Simulation summary

MnScLaGe₂ (space group I4̄m2) was studied in r2SCAN meta-GGA, where its largest spin moment within a sphere equals 3.99 μB.

Within r2SCAN meta-GGA, CoNiPt2 (space group P4/mmm) is found to have a site moments (Co) of 2.22 μB, a site moments (Ni) of 1.00 μB and a site moments (Pt) of 0.40 μB.

PtLa₅Se₄ (space group I4/mmm) was studied in r²SCAN+rVV10, where its states at the Fermi level equals 0.58 per eV per atom.

ordered ZrTe₀.₅Se₁.₅ (space group C2/m) was studied in r²SCAN+rVV10, where its gap slope with pressure equals -89.8 meV/GPa, its calculated gap slope with log volume equals 2.25 eV, its calculated least direct gap slope with log volume equals 1.89 eV and its hydrostatic bulk modulus equals 25.0 GPa.

Within r²SCAN+SOC, InNa₂KF₆ (space group R3) is found to have a valence spin splitting of 6 meV and a conduction spin splitting of 0.00 meV.

Within r2SCAN meta-GGA, CuCaN (space group Cmcm) is found to have an electron density of states mass of 1.9 m_e, an effective density of conduction states at 300 K of 6.8e+19 per cm³, a distance to the next conduction band of 0.50 eV, a hole mass of 1.0 m_e, a hole density of states mass of 2.2 m_e and an effective density of valence states at 300 K of 8.3e+19 per cm³.

Within r2SCAN meta-GGA, SnB₂S₄ (space group P2₁/c) is found to have a gap slope with pressure of -142 meV/GPa, a calculated gap slope with log volume of 4.85 eV, a calculated least direct gap slope with log volume of 4.31 eV and a hydrostatic bulk modulus of 34.1 GPa.

Within r²SCAN+SOC, RbYBe2F8 (space group C2/m) is found to have a valence spin splitting of 0.00 meV, a valence spin splitting coefficient α of 0.00 eV Å, a conduction spin splitting of 0.00 meV and a conduction spin splitting coefficient α of 0.00 eV Å.